{"formula": "rhombohedral Mn3C2", "sg": "R-3c, #167", "xc": "r2SCAN", "average Bader volume of Mn [Å³]": 9.5, "average Bader volume of C [Å³]": 9.7}